Calculations on Sn substituting for Ga in Fe2CoGa (P4/mmm) (1 in 8) with PBEsol+DMFT yield a highest long-lived on-site d-electron moment in the paramagnetic (PM) phase of 1.874 μB and a maximum short-time (τ = 0) d-shell moment of 2.357 μB.
With PBEsol+DMFT, we obtain for V2AlN (R-3m) a highest long-lived on-site d-electron moment in the paramagnetic (PM) phase of 0.374 μB, a maximum short-time (τ = 0) d-shell moment of 1.852 μB and an effective mass enhancement of 1.415.
Calculations on cubic TiAuTl (F-43m, No. 216) with PBEsol+DMFT yield a highest long-lived on-site d-electron moment in the paramagnetic (PM) phase of 0.065 μB and a maximum short-time (τ = 0) d-shell moment of 1.672 μB.
With PBEsol+DMFT, we obtain for tetragonal Hf$_{2}$CoRh (P4/mmm, No. 123) a highest long-lived on-site d-electron moment in the paramagnetic (PM) phase of 0.459 μB, a maximum short-time (τ = 0) d-shell moment of 1.473 μB and an effective mass enhancement of 1.383.
Calculations on monoclinic FePd$_{3}$Cu (C2/m, No. 12) with PBEsol+DMFT yield a highest long-lived on-site d-electron moment in the paramagnetic (PM) phase of 2.810 μB and a maximum short-time (τ = 0) d-shell moment of 2.959 μB.
With PBEsol+DMFT, we obtain for a cubic PdSbF$_{6}$(001) slab (Fm-3m, No. 225) (4.2 Å film) a highest long-lived on-site d-electron moment in the paramagnetic (PM) phase of 0.975 μB and a maximum short-time (τ = 0) d-shell moment of 1.010 μB.
Calculations on hexagonal Nb$_{4}$SiC$_{2}$P (P-6m2, No. 187) with PBEsol+DMFT yield a highest long-lived on-site d-electron moment in the paramagnetic (PM) phase of 0.000 μB and a maximum short-time (τ = 0) d-shell moment of 1.688 μB.
With PBEsol+DMFT, we obtain for tetragonal Fe$_{2}$CoPd$_{3}$ (P4/mmm, No. 123) a highest long-lived on-site d-electron moment in the paramagnetic (PM) phase of 2.837 μB and a maximum short-time (τ = 0) d-shell moment of 2.977 μB.
With PBEsol+DMFT, we obtain for a tetragonal TiAuAl(110) slab (I4mm, No. 107) (8.3 Å film) a highest long-lived on-site d-electron moment in the paramagnetic (PM) phase of 0.594 μB, a maximum short-time (τ = 0) d-shell moment of 1.734 μB and an effective mass enhancement of 1.396.
With PBEsol+DMFT, we obtain for RhIn4 (P4/mmm) a highest long-lived on-site d-electron moment in the paramagnetic (PM) phase of 0.029 μB, a maximum short-time (τ = 0) d-shell moment of 1.126 μB and an effective mass enhancement of 1.031.
With PBEsol+DMFT, we obtain for tetragonal TaPd$_{9}$Zn$_{2}$ (P4/mmm, No. 123) a highest long-lived on-site d-electron moment in the paramagnetic (PM) phase of 0.038 μB and a maximum short-time (τ = 0) d-shell moment of 0.763 μB.
Calculations on $\mathrm{As_{Cr}}$ in cubic CrIr$_{3}$ (Pm-3m, No. 221) (1 in 8) with PBEsol+DMFT yield a highest long-lived on-site d-electron moment in the paramagnetic (PM) phase of 1.088 μB and a maximum short-time (τ = 0) d-shell moment of 2.290 μB.